Calculated properties

4H-silicon carbide, (N_{C} + O_{C}) complex, 4H polytype, charge -1, on the C site with 4 Si at 1.89 Å and the C site with 4 Si at 1.88 to 1.90 Å, atom: Si with 1 O at 1.64 Å, 2 C at 1.87 to 1.89 Å and 2 Si at 2.34 to 2.64 Å, 1.6 Å from the defect / r2SCAN ΔSCF (remark: such values missed their lab check; the frozen core may make Si's shifts 10 to 20% too large) / Si 2p XPS chemical shift vs. the equivalent site in the defect-free crystal: -0.83 eV / Si 2p XPS chemical shift vs. the mean of all silicon sites in the defect-free crystal: -0.85 eV / Si 2p BE shift due to initial-state effects, relative to the same lattice site in the pristine bulk: -0.65 eV / final-state contribution to the Si 2p core-level shift relative to the same site in the perfect crystal: -0.18 eV
4H-SiC(11-20) with an overlayer of SiO2, added Si atom (bonded to 4 Si at 2.15 to 2.17 Å; 3.7 Å into the 4H-SiC from the interface) at Si on C's site (charge 0; 3.7 Å into the 4H-SiC from the interface) in a stack / r2SCAN ΔSCF on HSE06 geometries (remark: atoms' shifts narrowly missed their lab check; one small model of the interface; the frozen core made Si's shifts 12% too large in test molecules) / Si 2p BE shift (reference: mean peak position inside defect-free 4H-SiC): -3.04 eV
nitrogen-containing SiO2 on the (001) surface of silicon, Si atom (bonded to 3 O at 1.61 to 1.62 Å and 1 Cl at 2.00 Å; bonded to the added Cl; 5.6 Å into the amorphous SiO2 from the other interface) at a Si dangling bond (backed by three O) with added Cl (charge 0; 5.7 Å into the amorphous SiO2 from the interface) in a stack / HSE06 ΔSCF (remark: atoms' shifts narrowly missed their lab check; one small model of the interface; the frozen core made Si's shifts 12% too large in test molecules) / defect-induced shift in the Si 2p binding energy of the same atom: 0.77 eV
HfO2/SiO2/Si(001), Si atom (bonded to 4 O at 1.58 to 1.85 Å; 3.1 Å from the defect's centre; 2.2 Å into the amorphous SiO2 from the Si/SiO2 interface at the channel's lower face) at an O vacancy (charge +2; 2.6 Å into the amorphous SiO2 from the SiO2/HfO2 interface nearest the channel's lower face) in a stack / r2SCAN ΔSCF on HSE06 geometries (remark: atoms' shifts narrowly missed their lab check; one small model of the interface; includes a wider rearrangement of the stack; atoms move off their sites; a final state kept from drawing electrons into an empty level; the frozen core made Si's shifts 12% too large in test molecules; includes this model's interface dipole; not converged with the cell's size) / Si 2p XPS chemical shift from the mean binding energy inside the defect-free silicon: 4.61 eV
m-HfO2(001)/a-SiO2 heterostructure, Si atom (bonded to 3 O at 1.65 to 1.66 Å and 1 Si at 2.42 Å; 1.4 Å from the defect's centre; 5.2 Å into the amorphous SiO2 from the interface) at an O vacancy (charge 0; 6.2 Å into the amorphous SiO2 from the interface) in a stack / r2SCAN ΔSCF on HSE06 geometries (remark: atoms' shifts narrowly missed their lab check; one small model of the interface; the frozen core made Si's shifts 12% too large in test molecules) / ΔEB(Si 2p) referenced to the average line position inside the a-SiO2 layer without the defect: -0.56 eV